Computed values

Formula	Space group	System	Theory	Remark	Result
AlInCdSe3Te	P1, No. 1	-	PET-OMat-S (machine-learned potential)	without LO-TO splitting	top optical phonon 341 cm-1
Mg2Sc2Au4B	I4/mmm	-	DFT (r2SCAN)	-	density 9.775 g/cm³; mean distance to the nearest neighbour 2.380 Å; lattice constant a 6.588 Å; lattice constant c 7.336 Å; mean distance from the Au site to its first shell of neighbours 2.176 Å
Ta2Al5Co	Cmmm	-	DFT-PBEsol	not the ground state	density of states within about 0.4 eV of the Fermi level 0.691 states/eV per atom; spin polarisation near the Fermi level -12.70 %; shear modulus (Hill average) 79.12 GPa; Young's modulus (Hill average) 200.5 GPa; highest zone-centre vibration of the computed cell 380.1 cm⁻¹; largest spin moment on one atom 1.630 μB
VRbBr6	C2/m, No. 12	at the lattice parameters of CsVBr6	vdW-DF-cx	-	calculated smallest direct gap 0.291 eV
SnCdSe2	P-4m2	-	DFT-PBEsol	doubtful: the gap is so narrow that the bands may be crossed or inverted	calculated smallest direct gap 0.480 eV
Mg5Se2STe2	Cm, No. 8	-	PBEsol+D3(BJ)	-	energy of formation -1.07 eV/atom
CoCaNaH6	F-43m, No. 216	-	evGW0@r2SCAN	-	calculated band gap 4.08 eV
ZrMgN2	R-3m, No. 166	-	DFT (r2SCAN)	-	lattice constant a 3.212 Å; lattice constant c 15.37 Å; density 5.207 g/cm³; mean distance to the nearest neighbour 2.238 Å; shortest distance from Mg to its first shell of neighbours 2.286 Å; longest distance from Mg to its first shell of neighbours 2.286 Å